Calculated properties

compound & space group & case & functional & surface energy σ [J m-2] \\
\hline
orthorhombic PdNiSi2(100) surface & Pmn2_1 & 11.9 Å thick & r2SCAN & 1.63 \\